Compound; System; Functional; Remark; ΔE relative to P63mc (form 1) [meV atom⁻¹]
4H-silicon carbide; initially P63mc, polymorph 2; PBEsol; -; -0.12
wurtzite zinc sulfide; wurtzite starting geometry; PW91; doubtful: it includes the strain energy of another functional's geometry; 4.06